Computed values

the gas-phase dissociative ionization e⁻ + BMe(NMe2) → B(NMe2)⁺ + CH3 + 2 e⁻
functional: ωB97M-V//ωB97X-D3(BJ)
remark: not checked against measurements
thermodynamic threshold energy at 0 K: 11.24 eV

dissociative electron ionisation of an isolated SbFCl molecule into SbCl⁺, atomic fluorine and 2 outgoing electrons
functional: r²SCAN-D4//ωB97X-D3(BJ)
remark: not checked against measurements
thermodynamic threshold energy at 0 K: 12.86 eV

gas-phase dissociative ionization e⁻ + MoCp(OH) → MoCp⁺ + OH + 2 e⁻
functional: ωB97M-V//ωB97X-D3(BJ)
remark: not checked against measurements
thermodynamic threshold energy at 0 K: 11.09 eV

the gas-phase dissociative electron attachment e⁻ + GeH2(OMe)2 → GeH2(OMe)⁻ + OCH3
functional: ωB97M-V//ωB97X-D3(BJ)
remark: not checked against measurements
thermodynamic threshold energy at 0 K: 1.96 eV

dissociative electron ionisation of an isolated SiClBrI2 molecule into SiClI2⁺, atomic bromine and 2 outgoing electrons
functional: PBE0-D3(BJ)//ωB97X-D3(BJ)
remark: not checked against measurements
thermodynamic threshold energy at 0 K: 11.08 eV

H⁻ + AlH(SH)⁺ ion-pair channel of gas-phase AlH2(SH) under electron impact
functional: PBE0-D3(BJ)//ωB97X-D3(BJ)
remark: not checked against measurements
thermodynamic threshold energy at 0 K: 10.00 eV

dissociative electron ionisation of an isolated TaHF2 molecule into TaHF⁺, atomic fluorine and 2 outgoing electrons
functional: B2GP-PLYP-D3(BJ)//ωB97X-D3(BJ)
remark: not checked against measurements; a ground state's spin is unsure
thermodynamic threshold energy at 0 K: 14.47 eV

gas-phase dissociative electron attachment e⁻ + 1,4-C6H4(NH2)2 → C6H7N2⁻ (SMILES [NH]c1ccc(N)cc1) + H, parent molecule: 1,4-diaminobenzene
functional: B2GP-PLYP-D3(BJ)//ωB97X-D3(BJ)
remark: not checked against measurements
thermodynamic threshold energy at 0 K: 2.43 eV

gas-phase dissociative electron attachment e⁻ + ZnEt(iPr) → Zn(iPr)⁻ + C2H5
functional: B2GP-PLYP-D3(BJ)//ωB97X-D3(BJ)
remark: not checked against measurements
thermodynamic threshold energy at 0 K: 1.91 eV

gas-phase dissociative ionization e⁻ + B(allyl)Cl2 → B(allyl)Cl + Cl⁺ + 2 e⁻
functional: PBE0-D3(BJ)//ωB97X-D3(BJ)
remark: not checked against measurements
thermodynamic threshold energy at 0 K: 17.31 eV

gas-phase ion-pair formation e⁻ + CoCl2(NCMe) → CoCl(NCMe)⁺ + Cl⁻ + e⁻, NCMe: acetonitrile
functional: B2GP-PLYP-D3(BJ)//ωB97X-D3(BJ)
remark: not checked against measurements
thermodynamic threshold energy at 0 K: 7.02 eV

the gas-phase dissociative electron attachment e⁻ + Mo(CO)(PMe3) → Mo(CO)⁻ + PMe3
functional: PBE0-D3(BJ)//ωB97X-D3(BJ)
remark: not checked against measurements; a ground state's spin is unsure
thermodynamic threshold energy at 0 K: 0.93 eV

the gas-phase ion-pair formation e⁻ + Hf(MeCp)Me(OMe) → Hf(MeCp)Me⁺ + OCH3⁻ + e⁻
functional: r²SCAN-D4//ωB97X-D3(BJ)
remark: not checked against measurements
thermodynamic threshold energy at 0 K: 9.62 eV

the gas-phase dissociative electron attachment e⁻ + IrI(CO)3 → Ir(CO)3 + I⁻
functional: CCSD(T)//ωB97X-D3(BJ)
remark: not checked against measurements
thermodynamic threshold energy at 0 K: 0.07 eV

gas-phase dissociative ionization e⁻ + NHEt → NEt + H⁺ + 2 e⁻, parent molecule: ethylaminyl radical
functional: PBE0-D3(BJ)//ωB97X-D3(BJ)
remark: not checked against measurements
thermodynamic threshold energy at 0 K: 17.19 eV

the gas-phase ion-pair formation e⁻ + AsN → As⁻ + N⁺ + e⁻, parent molecule: arsenic mononitride
functional: B2GP-PLYP-D3(BJ)//ωB97X-D3(BJ)
remark: not checked against measurements
thermodynamic threshold energy at 0 K: 18.67 eV